First-principles data

compound & system & method & remark & IR intensity per cell summed over both in-plane directions [km/mol] \\
\hline
adsorbate-free Si(100) with tilted dimers in a p(2×2) arrangement & band of the antisymmetric C-H stretch of CH3 bonded to N (the lower in wavenumber of 2 such; 2 modes per cell) at the reacting site after the step SiMe3(NMe2) → SiMe3* + NMe2*, 1.2 nm² cell & GGA-PBEsol & not checked against measurements; the product may have lower forms; rough, from few k-points & 120 \\
amorphous SiO₂ surface carrying 4.1 × 10¹⁴ OH/cm² & band of the Si-O stretch of OH bonded to Si (mixed with the motion of the slab's own bonds; bend of OH bonded to Si; the lower in wavenumber of 2 such; one mode per cell) at the reacting site after the step O-H* + SiH3(NiPr2) → O-SiH3* + HNiPr2, 1.5 nm² cell & GGA-PBEsol & not checked against measurements; one small patch, and a learned potential made the glass; the product may have lower forms; rough, from few k-points & 89 \\